4H-CSi, Sc_{Si}-Sc_{Si}, 4H polytype, charge -1, spin 1/2, on the quasi-cubic site of Si and the quasi-cubic site of Si, about C1 symmetry, nucleus: Sc with 4 C at 2.09 to 2.13 Å, part of the defect, 2.12 Å from the atom with the most spin
functional: r²SCAN on HSE06 geometries
spin-up minus spin-down electron count in the atom's Voronoi cell: 0.041 electrons

monoclinic HfO2, Ca_{Hf}-W_{Hf}, charge -2, spin 1, about C1 symmetry, nucleus: Hf with 7 O at 2.05 to 2.23 Å, 3.41 Å from the atom with the most spin
functional: DD-PBE0 on HSE06 geometries
spin-up minus spin-down electron count in the atom's Voronoi cell: 0.003 electrons